Compound & Space group & Case & Theory & Calculated lowest direct bandgap [eV] \\
\hline
Sc2InAl2N5 & R-3m & +2% uniaxial strain along [0001] & DFT (r2SCAN) & 2.568 \\